First-principles data

Calculations on Sr3MgGeN4 [Pnna, no. 52] with DFT (r2SCAN) yield a thermal expansion coefficient along the a axis at room temperature of 6.6 ×10⁻⁶ K⁻¹, a thermal expansion coefficient along the b axis at room temperature of 8.2 ×10⁻⁶ K⁻¹ and a c-axis CTE at room temperature of 16.2 ×10⁻⁶ K⁻¹. With r2SCAN+rVV10 and r2SCAN, we obtain for Ag2MgGeTe4 [I-42m, no. 121] a mean optical dielectric constant of 10.22. Calculations on the Li 1s core level of Li8N2Se [I41md] (reference: lithium, in space group 229) with DFT (r2SCAN) yield a VBM-referenced binding energy (BE) of 53.73 eV, a ΔBE of -0.97 eV, a ΔBE (initial-state contribution) of -2.36 eV and a screening correction to the initial-state core-level shift of 1.38 eV. With DFT (r2SCAN), we obtain for Ti3SnC2 MAX phase [P63/mmc, no. 194] a phonon energy at which the cumulative resistivity at 77 K reaches 50% of its total of 17 meV.